| Crystal | Space group | Method | First-stage gravimetric S uptake capacity [%] |
|---|---|---|---|
| Sn2Pd6Ge | P-6, No. 174 | DFT-r2SCAN | 13.5 |